Calculated properties

Task: estimate the harmonic transition-state theory on optB88-vdW//rev-vdW-DF2 result for RhCl(CO)2* → Rh(CO)2* + Cl* on Rh(111) already carrying 7.9 × 10¹⁴ CO/cm² (surface cell area 1.01 nm²) (remark: the same calculation in rev-vdW-DF2 missed its lab check on clean surfaces' barriers; the barrier may be too high, as the path starts above the reactants' lowest state; the layer rearranges into a higher form than its reference, and a lower one may exist; any barrier to entering the layer is left out; may be too fast, as any rise to the separated fragments isn't counted).
Answer: log10 of the reaction probability per collision from the gas (300 °C, if the layer doesn't block it) 0.0

Q: What does harmonic transition-state theory on optB88-vdW//rev-vdW-DF2 give for NH3* → NH2* + H* on Mo(110) already carrying 12.5 × 10¹⁴ CO/cm² (surface cell area 1.12 nm²) (remark: the same calculation in rev-vdW-DF2 missed its lab check on clean surfaces' barriers; any barrier to entering the layer is left out)?
A: The log10 of the reaction probability per collision from the gas (300 °C, if the layer doesn't block it) is -6.7.

Task: estimate the harmonic transition-state theory on r2SCAN+rVV10//rev-vdW-DF2 result for the reaction Ru(dmbd)(CO)3* → Ru(dmbd)(CO)2* + CO* on Ru(0001) precovered with 0.6 dmbd per nm² (1.59 nm² cell, dmbd: 2,3-dimethylbutadiene) (remark: the same calculation in rev-vdW-DF2 missed its lab check on clean surfaces' barriers; may be too fast, as any rise to the separated fragments isn't counted).
Answer: log10 of the reaction probability per collision from the gas (300 °C, if the layer doesn't block it) 0.0